Relaxed structures from a DFT study of cyclo[CH2CH2CH2CH2CH2CH] adsorbed on Si/Ti-terminated Ti5Si3(0001)

They can include metastable forms and reference structures, such as a clean host or a free molecule. Learned potentials proposed many of the starting structures, and made any amorphous part.

A slab (C6H11Si36Ti54, net moment 3 μB), relaxed in rev-vdW-DF2 with the first 48 atoms held:
107
Lattice="12.894 0 0 -6.447 11.1665 0 0 0 27.5" pbc="T T F"
Si 6.447 0.807 6
Si 2.525 1.458 6
Si 10.369 1.458 6
Ti 0 1.858 6
Ti 4.838 2.793 6
Ti 8.056 2.793 6
Si 0 4.529 6
Si 3.922 5.18 6
Si 8.972 5.18 6
Ti 6.447 5.58 6
Ti -1.609 6.515 6
Ti 1.609 6.515 6
Si 6.447 8.251 6
Si -2.525 8.902 6
Si 2.525 8.902 6
Ti 0 9.303 6
Ti -4.838 10.237 6
Ti 4.838 10.237 6
Ti 4.298 0 7.276
Ti 8.596 0 7.276
Ti -2.149 3.722 7.276
Ti 2.149 3.722 7.276
Ti -4.298 7.444 7.276
Ti 4.298 7.444 7.276
Ti 1.609 0.929 8.552
Ti 11.285 0.929 8.552
Ti 6.447 1.864 8.552
Si 3.922 2.264 8.552
Si 8.972 2.264 8.552
Si 0 2.915 8.552
Ti 4.838 4.651 8.552
Ti 8.056 4.651 8.552
Ti 0 5.586 8.552
Si -2.525 5.987 8.552
Si 2.525 5.987 8.552
Si 6.447 6.637 8.552
Ti -1.609 8.373 8.552
Ti 1.609 8.373 8.552
Ti 6.447 9.308 8.552
Si -3.922 9.709 8.552
Si 3.922 9.709 8.552
Si 0 10.36 8.552
Ti 4.298 0 9.829
Ti 8.596 0 9.829
Ti -2.149 3.722 9.829
Ti 2.149 3.722 9.829
Ti -4.298 7.444 9.829
Ti 4.298 7.444 9.829
Ti -1.576 6.537 11.029
Ti 1.57 6.538 11.038
Ti -0.002 9.264 11.029
Si 6.446 0.756 11.121
Si 2.549 1.468 11.08
Si 10.347 1.471 11.078
Ti 0.001 1.824 11.084
Ti 4.863 2.807 11.083
Ti 8.032 2.807 11.088
Si -0.002 4.497 11.139
Si 3.877 5.206 11.125
Si 9.015 5.206 11.121
Ti 6.447 5.552 11.083
Si 6.45 8.225 11.08
Si -2.554 8.919 11.102
Si 2.551 8.92 11.139
Ti -4.865 10.253 11.085
Ti 4.868 10.254 11.083
Ti 4.251 0.002 12.538
Ti 8.643 0.017 12.534
Ti 2.14 3.669 12.534
Ti 10.754 3.673 12.534
Ti 4.34 7.479 12.534
Ti 8.571 7.483 12.538
Ti 1.625 0.929 13.47
Ti 11.272 0.936 13.466
Ti 6.45 1.885 13.471
Ti 4.87 4.633 13.468
Ti 8.04 4.638 13.471
Si -2.549 5.971 13.517
Si 2.572 5.96 13.514
Ti -1.512 8.318 13.463
Ti 6.455 9.296 13.47
Si 0.001 10.389 13.517
Ti 0.019 5.67 13.562
Ti 1.546 8.316 13.561
Si 3.959 2.277 13.704
Si 8.94 2.283 13.714
Si 0.003 2.882 13.687
Si 6.454 6.6 13.704
Si -3.933 9.715 13.71
Si 3.952 9.722 13.687
C 0.055 7.411 15.158
H -0.909 7.965 15.398
H -0.785 5.345 15.461
H 1.415 9.179 15.459
C -0.079 6.084 15.944
C 1.134 8.197 15.943
H 0.91 5.6 16.042
H 2.051 7.587 16.041
H -1.664 6.787 17.233
H -0.27 9.213 17.233
C -0.656 6.348 17.343
C 0.617 8.563 17.343
H -0.776 5.396 17.885
H 1.379 9.146 17.884
C 0.264 7.292 18.126
H 1.199 6.756 18.369
H -0.204 7.561 19.085

A slab (C6H11Si36Ti54, net moment 1.7 μB), relaxed in rev-vdW-DF2 with the first 48 atoms held:
107
Lattice="12.894 0 0 -6.447 11.1665 0 0 0 27.5" pbc="T T F"
Si 6.447 0.807 6
Si 2.525 1.458 6
Si 10.369 1.458 6
Ti 0 1.858 6
Ti 4.838 2.793 6
Ti 8.056 2.793 6
Si 0 4.529 6
Si 3.922 5.18 6
Si 8.972 5.18 6
Ti 6.447 5.58 6
Ti -1.609 6.515 6
Ti 1.609 6.515 6
Si 6.447 8.251 6
Si -2.525 8.902 6
Si 2.525 8.902 6
Ti 0 9.303 6
Ti -4.838 10.237 6
Ti 4.838 10.237 6
Ti 4.298 0 7.276
Ti 8.596 0 7.276
Ti -2.149 3.722 7.276
Ti 2.149 3.722 7.276
Ti -4.298 7.444 7.276
Ti 4.298 7.444 7.276
Ti 1.609 0.929 8.552
Ti 11.285 0.929 8.552
Ti 6.447 1.864 8.552
Si 3.922 2.264 8.552
Si 8.972 2.264 8.552
Si 0 2.915 8.552
Ti 4.838 4.651 8.552
Ti 8.056 4.651 8.552
Ti 0 5.586 8.552
Si -2.525 5.987 8.552
Si 2.525 5.987 8.552
Si 6.447 6.637 8.552
Ti -1.609 8.373 8.552
Ti 1.609 8.373 8.552
Ti 6.447 9.308 8.552
Si -3.922 9.709 8.552
Si 3.922 9.709 8.552
Si 0 10.36 8.552
Ti 4.298 0 9.829
Ti 8.596 0 9.829
Ti -2.149 3.722 9.829
Ti 2.149 3.722 9.829
Ti -4.298 7.444 9.829
Ti 4.298 7.444 9.829
Ti -1.577 6.537 11.026
Ti 1.573 6.536 11.035
Ti -0.003 9.264 11.026
Si 6.446 0.755 11.124
Si 2.548 1.468 11.08
Si 10.347 1.47 11.079
Ti 0.001 1.826 11.084
Ti 4.862 2.806 11.083
Ti 8.031 2.808 11.092
Si -0.002 4.499 11.138
Si 3.879 5.205 11.124
Si 9.016 5.207 11.124
Ti 6.448 5.553 11.083
Si 6.449 8.226 11.08
Si -2.555 8.919 11.108
Si 2.55 8.919 11.138
Ti -4.867 10.254 11.084
Ti 4.866 10.253 11.084
Ti 4.251 0.005 12.539
Ti 8.644 0.018 12.533
Ti 2.144 3.669 12.534
Ti 10.753 3.671 12.533
Ti 4.342 7.475 12.534
Ti 8.568 7.483 12.539
Ti 1.622 0.933 13.471
Ti 11.281 0.931 13.465
Ti 6.452 1.877 13.477
Ti 4.879 4.627 13.457
Ti 8.047 4.641 13.477
Ti 0.032 5.707 13.547
Si -2.546 5.97 13.516
Si 2.579 5.955 13.519
Ti -1.519 8.322 13.481
Ti 1.52 8.286 13.547
Ti 6.45 9.296 13.471
Si 0.004 10.386 13.516
Si 3.96 2.278 13.709
Si 8.941 2.282 13.718
Si 0.005 2.893 13.687
Si 6.454 6.598 13.71
Si -3.935 9.717 13.707
Si 3.944 9.716 13.687
C 0.065 7.407 15.213
H -0.637 5.232 15.358
H -0.914 7.973 15.367
H 1.598 9.101 15.358
C -0.192 6.074 15.986
C 1.091 8.296 15.986
H 1.705 5.019 16.148
H 2.953 7.181 16.149
H 0.506 8.958 16.649
H -1.057 6.25 16.65
C 0.948 5.467 16.812
C 2.186 7.612 16.813
H 0.527 4.641 17.409
H 2.691 8.389 17.41
C 1.609 6.515 17.699
H 2.404 6.056 18.306
H 0.871 6.941 18.404

A slab (C6H11Si36Ti54, net moment 3.4 μB), relaxed in rev-vdW-DF2 with the first 48 atoms held:
107
Lattice="12.894 0 0 -6.447 11.1665 0 0 0 27.5" pbc="T T F"
Si 6.447 0.807 6
Si 2.525 1.458 6
Si 10.369 1.458 6
Ti 0 1.858 6
Ti 4.838 2.793 6
Ti 8.056 2.793 6
Si 0 4.529 6
Si 3.922 5.18 6
Si 8.972 5.18 6
Ti 6.447 5.58 6
Ti -1.609 6.515 6
Ti 1.609 6.515 6
Si 6.447 8.251 6
Si -2.525 8.902 6
Si 2.525 8.902 6
Ti 0 9.303 6
Ti -4.838 10.237 6
Ti 4.838 10.237 6
Ti 4.298 0 7.276
Ti 8.596 0 7.276
Ti -2.149 3.722 7.276
Ti 2.149 3.722 7.276
Ti -4.298 7.444 7.276
Ti 4.298 7.444 7.276
Ti 1.609 0.929 8.552
Ti 11.285 0.929 8.552
Ti 6.447 1.864 8.552
Si 3.922 2.264 8.552
Si 8.972 2.264 8.552
Si 0 2.915 8.552
Ti 4.838 4.651 8.552
Ti 8.056 4.651 8.552
Ti 0 5.586 8.552
Si -2.525 5.987 8.552
Si 2.525 5.987 8.552
Si 6.447 6.637 8.552
Ti -1.609 8.373 8.552
Ti 1.609 8.373 8.552
Ti 6.447 9.308 8.552
Si -3.922 9.709 8.552
Si 3.922 9.709 8.552
Si 0 10.36 8.552
Ti 4.298 0 9.829
Ti 8.596 0 9.829
Ti -2.149 3.722 9.829
Ti 2.149 3.722 9.829
Ti -4.298 7.444 9.829
Ti 4.298 7.444 9.829
Ti 4.861 2.812 11.029
Ti 8.021 2.817 11.04
Ti 6.444 5.529 11.033
Si 6.445 0.78 11.128
Si 2.564 1.482 11.118
Si 10.327 1.482 11.122
Ti 0.001 1.83 11.082
Si 0.004 4.502 11.081
Si 3.892 5.197 11.106
Ti -1.576 6.532 11.084
Ti 1.581 6.532 11.084
Si 6.446 8.194 11.125
Si -2.546 8.917 11.08
Si 2.548 8.913 11.079
Ti 0.002 9.273 11.082
Ti -4.864 10.249 11.088
Ti 4.863 10.248 11.083
Si 9.002 5.197 11.151
Ti -2.103 3.752 12.537
Ti 2.128 3.756 12.541
Ti 4.247 7.449 12.535
Ti -4.246 7.463 12.533
Ti -2.139 11.126 12.532
Ti 2.142 11.115 12.53
Ti 1.602 0.92 13.474
Ti 11.323 0.909 13.462
Ti 6.474 2.011 13.513
Si 3.906 2.249 13.54
Si 9.019 2.231 13.522
Ti 4.927 4.598 13.475
Ti 0.011 5.571 13.472
Si 6.446 6.67 13.499
Ti -1.609 8.386 13.467
Ti 1.615 8.376 13.467
Ti 6.453 9.326 13.475
Ti 8.025 4.599 13.594
Si 0.012 2.876 13.706
Si -2.487 6.004 13.685
Si 2.514 5.994 13.707
Si -3.948 9.729 13.711
Si 3.959 9.723 13.704
Si 0.004 10.346 13.686
C 6.493 3.685 15.209
H 6.292 1.381 15.363
H 5.566 4.291 15.451
H 7.666 5.539 15.494
H 8.625 4.009 15.681
C 7.635 4.488 15.886
C 6.324 2.343 15.977
H 5.327 2.326 16.445
H 8.383 1.992 16.542
C 7.401 2.087 17.035
C 7.476 4.607 17.405
H 7.208 1.117 17.521
H 6.554 5.177 17.605
H 8.308 5.207 17.805
C 7.419 3.212 18.075
H 6.519 3.137 18.705
H 8.281 3.074 18.744
